Simulation summary

DFT-PBEsol predicts that Ga3Al5N8 [Cm] (-1.5% biaxial strain in the (001) plane) has an average electron effective mass of 0.27 m0.
HSE06@PBE predicts that cubic F2 Ga2 Mg1 N2 [F-43m] has a calculated minimum direct band gap of 1.372 eV.
PET-OMat-S (machine-learned potential) predicts that cubic Cl6 Cs4 Zn1 [Im-3m] (-3% uniaxial strain parallel to [001]) has a strain energy per atom of 1.456 meV/atom and a tension-positive uniaxial stress of -0.350 GPa.
DFT-PBEsol predicts that tetragonal Al2 Cu1 Ni1 [P4/mmm] has a C13 of 133.1 GPa, a C33 of 195.7 GPa, a C44 of 119.0 GPa, an intraband plasma frequency ω_p (isotropic average) of 6.941 eV, an intraband plasma energy for polarisation parallel to the basal plane of 6.998 eV and an ω_p ∥ c of 6.825 eV.